{"formula": "InScAl2O6(010) surface", "sg": "P21/c, #14", "case": "film 10.3 angstroms in thickness", "xc": "MACE-MPA-0 (machine-learned potential)", "surface formation energy [J/m²]": 0.78}
{"formula": "AlCu(110) surface", "sg": "P4/mmm, #123", "case": "film 15.8 angstroms in thickness", "xc": "EAM (force field)", "surface formation energy [J/m²]": 1.43}
{"formula": "In3GaAlSb5(11-20) surface", "sg": "R3m, #160", "case": "film 9.0 angstroms in thickness", "xc": "GGA-PBE", "remark": "doubtful: it includes the strain energy of another functional's geometry", "surface formation energy [J/m²]": 0.36}
{"formula": "RuPb2(100) surface", "sg": "P42/mnm, #136", "case": "film 6.7 angstroms in thickness", "xc": "PET-OMAD-S (machine-learned potential)", "surface formation energy [J/m²]": 0.89}
{"formula": "TiGaSb", "sg": "Fdd2", "case": "(100) surface, 6.6 Å film", "xc": "DFT-LDA", "surface formation energy [J/m²]": 1.52}
{"formula": "Pd", "sg": "Fm-3m", "case": "(001) surface, 9.7 Å film", "xc": "GGA-PBE", "surface formation energy [J/m²]": 1.52, "experimental value": "Pd (fcc, Fm-3m): mean surface energy 2.1 J/m²"}
{"formula": "Sb2SeTe2", "sg": "Pm", "case": "(010) surface, 6.3 Å film", "xc": "GGA-PBE", "surface formation energy [J/m²]": 0.34}
{"formula": "Al2B2As3Sb(010) surface", "sg": "Cm, #8", "case": "film 5.6 angstroms in thickness", "xc": "PBEsol+D3(BJ)", "remark": "doubtful: it includes the strain energy of another functional's geometry", "surface formation energy [J/m²]": 1.13}
{"formula": "L10 NiFe(110) surface", "case": "film 8.9 angstroms in thickness", "xc": "WC", "remark": "doubtful: it includes the strain energy of another functional's geometry", "surface formation energy [J/m²]": 2.72}
{"formula": "CaAgNiP2", "sg": "I-4m2", "case": "(100) surface, 4.0 Å film", "xc": "GGA-PBEsol", "surface formation energy [J/m²]": 0.90}
{"formula": "TiNbSi4(100) surface", "sg": "Pmma, #51", "case": "film 3.6 angstroms in thickness", "xc": "DFT-LDA", "remark": "doubtful: it includes the strain energy of another functional's geometry", "surface formation energy [J/m²]": 2.05}
{"formula": "ordered Sc0.6Ga0.4N(100) surface", "sg": "C2/m, #12", "case": "film 3.5 angstroms in thickness", "xc": "DFT-LDA", "surface formation energy [J/m²]": 2.05}
{"formula": "LaCu2In", "sg": "Fm-3m", "case": "(110) surface, 4.8 Å film", "xc": "PBE+D4", "remark": "doubtful: it includes the strain energy of another functional's geometry", "surface formation energy [J/m²]": 1.22}
{"formula": "AuAg(11-20) surface", "sg": "P-6m2, #187", "case": "film 7.3 angstroms in thickness", "xc": "PBEsol+D3(BJ)", "remark": "doubtful: it includes the strain energy of another functional's geometry", "surface formation energy [J/m²]": 1.88}
{"formula": "LiSc(110) surface", "sg": "P4/mmm, #123", "case": "film 12.5 angstroms in thickness", "xc": "GGA-PBEsol", "surface formation energy [J/m²]": 0.93}
{"formula": "Cr2SbTe(11-20) surface", "sg": "P-6m2, #187", "case": "film 6.0 angstroms in thickness", "xc": "GGA-PBEsol", "surface formation energy [J/m²]": 1.04}